- In$_2$O$_3$ (space group Pbcn), ε_[010] = -0.75%, uniaxial: r2SCAN+D4 strain energy per atom 0.464 meV/atom, uniaxial normal stress (compression negative) -1.605 GPa
- Ca$_2$SrO$_3$ (space group P-3m1), at 6 gigapascals: PET-OMat-S (machine-learned potential) volume per atom 14.5 Å³ per atom
- CoIrW$_2$ (space group P4/mmm), in the W$_2$IrRh lattice: r2SCAN in-plane ρλ product 7.674 10⁻¹⁶ Ω m², ρ × λ parallel to the c axis 13.81 10⁻¹⁶ Ω m²
- Ga$_2$Cd$_3$ (space group P-3m1): HSE06 enthalpy of formation 0.12 eV per atom
- AuAgCa$_2$ (space group Fm-3m): PBEsol density of electronic states g(E) within roughly 0.2 eV on either side of the Fermi level 0.691 states/eV per atom, mean carrier speed at the Fermi energy 6.378 10⁵ m/s, G$_{Hill}$ 21.30 GPa, Young's modulus (Voigt–Reuss–Hill average) 55.92 GPa, C$_{11}$ 71.07 GPa, C$_{12}$ 39.06 GPa
- AgCa$_4$ (space group I4/m): LDA softest optical mode frequency at q = 0 (negative if unstable) 82.38 cm-1
- LiC$_2$S$_2$ (space group C2/m): HSE06 volume per atom 19.1 Å³ per atom
- NiRhSc$_2$ (space group P4/mmm): HSE06 theoretical bandgap energy 0.00 eV